We ran HSE06 hybrid DFT on a neutral P vacancy defect in cesium rubidium gold phosphide CsRbAuP [No. 11] (calculated in a cell of 32 atoms) (remark: doubtful: the moment doesn't fit the electron count, so bands are partly filled on this k-mesh) and found that its calculated width of the largest electronic gap close to EF is 1.017 eV, its calculated energy of the lowest unoccupied state relative to the highest occupied state is 0.000 eV, its total magnetic moment per cell is 0.750 μ_B and its maximum local spin moment is 0.033 μ_B.

We ran MS-PBEl on Be4Si4SbNAs6 [P1] and found that its ΔHf is -0.15 eV per atom.